DFT results

1. InGaSb2 (space group P3m1), (11-20) surface, 4.5 Å film: GGA-PBE electron affinity 3.73 eV